{"formula": "TlNaS", "sg": "P4/nmm", "xc": "DFT-PBEsol", "formation energy [eV/atom]": -0.64}
{"formula": "TiGeSi", "sg": "Imm2", "xc": "BEEF-vdW", "density of states within about 0.2 eV of the Fermi level [states/eV per atom]": 0.527, "mean Fermi velocity [10⁵ m/s]": 5.624}
{"formula": "ordered Nb0.5Ta0.5B", "sg": "Pmc2_1", "xc": "DFT-PBEsol", "volume [Å³/atom]": 11.2}
{"formula": "β-tantalum hemihydride", "xc": "SOGGA", "density of states within about 0.2 eV of the Fermi level [states/eV per atom]": 0.498, "mean Fermi velocity [10⁵ m/s]": 5.454, "Drude plasma energy (mean over directions) [eV]": 6.117, "resistivity times mean free path, ρλ (mean over directions) [10⁻¹⁶ Ω m²]": 8.557}
{"formula": "CdNiC2O6", "sg": "R-3", "case": "under biaxial strain of -2% in the (0001) plane", "xc": "DFT-PBEsol", "largest spin moment on one atom [μB]": 1.585, "energy relative to the unstrained cell [meV/atom]": 5.960, "mean in-plane stress, positive in tension [GPa]": -4.789}
{"formula": "ordered Sn3.5Si2.5C", "sg": "R3m", "xc": "optPBE-vdW", "formation energy [eV/atom]": 0.51}
{"formula": "BaSrLa4Cd2O10", "sg": "I422", "xc": "DFT-HSE06", "computed band gap [eV]": 4.35}
{"formula": "TiNbGe", "sg": "P-62m", "xc": "DFT-PBEsol", "remark": "without LO-TO splitting", "highest zone-center phonon [cm-1]": 346}
{"formula": "Cs2MgSnTe4", "sg": "I-42m", "xc": "DFT-PBEsol", "hole mass (harmonic mean over directions) [m_e]": 0.485, "shear modulus (Hill average) [GPa]": 9.02, "Young's modulus (Hill average) [GPa]": 22.94, "elastic constant C11 [GPa]": 29.23, "elastic constant C12 [GPa]": 9.54}
{"formula": "VIr2Rh", "sg": "P4/mmm", "case": "-2% biaxial strain in the (110) plane", "xc": "DFT-r2SCAN", "volume [Å³/atom]": 13.3}
{"formula": "Cu2HgSnSTe2Se", "sg": "Cm", "xc": "DFT-HSE06", "remark": "doubtful", "computed band gap [eV]": 0.31}
{"formula": "MgSiN2", "sg": "R-3m", "measured": "MgSiN2 (Pna21): band gap = 5.6 eV (X-ray emission and absorption)", "xc": "DFT-HSE06", "computed band gap [eV]": 0.73}